{"compound": "Ru2PAs", "space_group": "Pmc21", "system": "(010) surface, 6.5 Å film", "method": "PBE", "work function [eV]": 4.2}
{"compound": "orthorhombic VWGe₂Si₂", "space_group": "Cmmm", "system": "(010)-oriented surface, film thickness 12.0 Å", "method": "PBE", "work function [eV]": 4.4}